Simulation summary

- Al4BiSb3 (I-42m), (116) surface: r2SCAN meta-GGA surface energy 0.70 J m-2
- La3Os4Ir2 (No. 164), (01-11) facet: r²SCAN+rVV10 surface energy 2.00 J m-2